Simulation summary

We ran ωB97M-V//r2SCAN+rVV10 on the reaction O-[C3H9Si]* + HfI4 → O-HfI3* + [C3H9Si]I at a full inhibitor layer of (dimethylamino)trimethylsilane (bound by SiMe3(NMe2) + H* → SiC3H9* + C2H7N; 2.5 per nm²) on a-HfO₂ with an OH site density of 6.7 sites/nm² (simulation cell cross-section 1.19 nm²) (remark: not checked against measurements; from a constrained structure, not a true saddle; one patch of a glass that a learned potential made) and found that its energy of the transition state with respect to the separated reactants is -0.55 eV and its surface reaction barrier starting from the adsorbed state is 0.91 eV. We ran LAK on r2SCAN geometries on an In atom (bonded to 5 O; 3.92 Å from the defect) at interstitial H (charge +1; as a hydroxyl; nearest metals Zn at 2.2 Å, In at 2.5 Å, In at 2.6 Å, Ga at 2.6 Å and In at 2.7 Å) in amorphous InGaZnO4 (remark: such values missed their lab check, which had only other elements; a learned potential made the glass) and found that its ¹¹⁵In NMR quadrupolar coupling parameter C_Q is 236 MHz.